Formula  Case  Functional  Remark  Quadrupole interaction constant C_Q of the ⁷¹Ga nucleus [MHz]  Asymmetry parameter of the nuclear quadrupole interaction
non-crystalline InGaZnO4 formed by cooling at 3 kelvin per picosecond  Ga atom (bonded to 4 O; 3.25 Å from the defect) at an O vacancy (charge +2; the missing O was bonded to 1 In, 1 Ga and 2 Zn; nearest metals Zn at 1.8 Å, Zn at 1.8 Å, Ga at 2.7 Å, In at 3.0 Å and Zn at 3.0 Å)  r2SCAN  such values missed their lab check; a learned potential made the glass; includes a lasting rearrangement of the glass; the sign means little, as η is near 1  6.0  0.94